molybdenum (Mo) (Im-3m), substitutional Cu-S pair (both on Mo sites), 108-site cell, d_pair = 4.59 Å, site-to-site distance 4.46 Å, 2 host neighbors in common
functional: r2SCAN
minimum S-Mo distance: 2.60 Å
S off-site displacement: 0.15 Å

amorphous Ga-Zn-O with Ga:Zn = 2:1, Ga atom (bonded to 5 O; 2.73 Å from the defect) at interstitial H (charge -1; as a hydroxyl; nearest metals Zn at 2.2 Å, Zn at 2.5 Å, Ga at 2.5 Å, Ga at 2.7 Å and Ga at 2.7 Å)
functional: LAK on r2SCAN geometries
remark: such values missed their lab check; a learned potential made the glass; the structure isn't a minimum in HSE06; metals trap two of the electrons; includes a lasting rearrangement of the glass
nuclear quadrupole coupling constant C_Q of ⁷¹Ga: -17.5 MHz

TiC (Fm-3m), dissolved Be, rich limits set by the pure elements or spontaneous vacancies, ignoring other compounds
functional: PBEsol on r2SCAN geometries
remark: the same calculation in r2SCAN missed its lab check; this route is in doubt
activation energy for Ti-vacancy-mediated diffusion at equilibrium under Ti-rich conditions, referenced to the most stable site: 10.08 eV
activation energy for Ti-vacancy-mediated diffusion at equilibrium under C-rich conditions, referenced to the most stable site: 8.44 eV

metal-ferroelectric-metal stack of (001)-oriented Pca2_1 Hf0.5Zr0.5O2 and Si-terminated CoSi2(001) at zero bias, 8 cation planes thick, ordered alloy, fluorite-type CoSi2 strained to fit the film, abrupt single-domain model, polarization counted from cubic fluorite, with 1/2 F added for each outermost cation at its top interface, polarized toward the top interface
functional: TASK on r2SCAN+rVV10 geometries
remark: not checked against measurements; the electrode is strained by up to 5.1%
out-of-plane electric field in the film (negative when opposite to the polarization): 0.0 MV/cm

amorphous In-Ga-Zn oxide (In:Ga:Zn = 2:3:1), O atom (bonded to 2 In, 1 Ga and 1 Zn; 2.56 Å from the defect) at an O vacancy with one H 5.5 Å away (charge +1; as H on metal; the missing O was bonded to 1 In and 2 Ga; the metals nearest to the vacant site are Ga at 1.8 Å, Ga at 2.1 Å, In at 2.3 Å, Ga at 2.8 Å and Ga at 3.3 Å)
functional: HSE06 on r2SCAN geometries
remark: such values missed their lab check; a learned potential made the glass
¹⁷O quadrupole coupling constant (C_Q): 1.71 MHz

(2×1)-reconstructed Ge(100) surface with each dimer atom capped by one H, adsorbed product of the step Ge-H* + BCl3 → Ge-Cl* + BHCl2, adsorbate coverage of 0.78 per nm²
functional: r2SCAN on r2SCAN+rVV10 geometries
remark: the product may have lower forms
ΔVL on adsorption with respect to the adsorbate-free substrate: 0.31 eV

bare RuO2(110), ordered monolayer of the thiol C8H18S (R-SH → RS* + H*, R = octyl, H* on a surface anion)
functional: BEEF-vdW on rev-vdW-DF2 geometries
remark: not checked against measurements; r2SCAN+rVV10's magnetism here may be an artefact; a small difference, which magnifies errors; at one density or more, a packing that reacted further is lower, so the layer may not last; at one density or more, without spin, though the layer may be magnetic
ΔE per added molecule (3.40 → 5.10 molecules/nm², ΔE < 0 favorable): -1.6 eV

m-hafnium(IV) oxide, Li–N complex (Li_i–N_O), charge 0, on the O site with 4 Hf at 2.14 to 2.25 Å, atom: Li with 4 O at 1.82 to 2.15 Å, 1 N at 2.09 Å and 3 Hf at 2.40 to 2.81 Å, part of the defect
functional: r2SCAN
Li Bader charge q (ground state): 0.82 e

[Fe(C6H12NO4)(H2O)2]²⁺ in aqueous solution, octahedral, sextet, ligand bound by 2 alcohol OH, 1 amine N and 1 carboxyl O, protonated at coordinated alcohol O ×2; ligand, in any protonation state: bicinate
functional: ωB97M-V/SMD//B3LYP-D4 with 12 explicit outer waters
total IAO charge on the outer water molecules: 0.58 e

wurtzite zinc monoxide (P63mc), Li–In complex (Li_Zn–In_Zn), charge 0, atom: O with 2 Zn at 1.96 Å, 1 Li at 2.00 Å and 1 In at 2.02 Å, 2.0 Å from the defect
functional: HSE06 ΔSCF on r2SCAN geometries
remark: such values missed their lab check
O 1s core-level shift (CLS) referenced to the ideal bulk crystal: -0.05 eV

splitting of Zn(C2H5)2* into co-products Zn(C2H5)* and C2H5* on the (0001) face of cobalt
functional: harmonic transition-state theory on RPBE//rev-vdW-DF2
remark: it probably has a faster way to split; no saddle, as the path falls straight to the products; a reactant or product has no intact minimum
log10 of the reverse rate coefficient in s⁻¹ per surface site at 300 °C, for unit coverages of the reacting species: -0.3

diamond cubic elemental silicon (Fd-3m), Rh interstitial defect, charge +1, spin 1, about Td symmetry, nucleus: Si with 4 Si at 2.36 to 2.40 Å and 1 Rh at 2.75 Å, 2.75 Å from the atom with the most spin, mean of 6 alike
functional: PBEsol on HSE06 geometries
remark: not a gapped ground state in this method
spin density integrated over the atom's Voronoi cell: 0.028 electrons

diffusion of the substitutional Co–V_Ni complex along the [1-10]-axis Σ3 (111) symmetric tilt grain boundary of NiAl (CsCl type)
functional: RPBE
remark: not checked against measurements; a lower path may exist
energy barrier to migration along [1-10]: 2.53 eV
energy barrier to migration along [11-2]: 2.53 eV
lowest activation energy for migration along the boundary minus that in the bulk: -0.29 eV
migration barrier in the easiest direction minus the bulk's, plus the segregation energy: -0.46 eV

Sb on Si's site near the interface of SiO2 on Si(001) (model 3), 1.2 Å into the amorphous SiO2 from interface 2, at a site bonded to 4 O, Fermi level at the VBM of Si, against rhombohedral Sb and Si
functional: HSE06
remark: one site in one model; includes a wider rearrangement of the stack; not converged with the cell's size; not checked against measurements
E_form(q = +1): 4.86 eV
E_form(q = 0): 5.34 eV

the reaction Rh(CH2CHCH2)3* → Rh(CH2CHCH2)2(CH2CHCH)* + H* on Rh(111) precovered with 7.6 CO per nm², 1.57 nm² cell
functional: rev-vdW-DF2
remark: this method missed its lab check on clean surfaces' barriers; an adsorbed state may be short-lived
E_a from the adsorbed reactant: 0.50 eV

CdF2(111), reaction Cd(HCOO)* + F* + HCOOH(g) → Cd(HCOO)2* + HF(g) at a top Cd atom (originally bonded to 7 F), 1.50 nm² cell
functional: ωB97M-V//r2SCAN+rVV10
remark: not checked against measurements; a state may be metastable
reaction energy ΔE for taking up the ligand: -0.27 eV